Calculated properties

- Ti3HfCN3 [P4/mmm], neutral Ti-on-Hf antisite, 32-atom cell, from the pure elements: PBE formation enthalpy -0.14 eV
- B2NP(11-20) surface [R3m, rhombohedral], thickness t = 7.2 Å: PBEsol surface energy γ 0.73 J m-2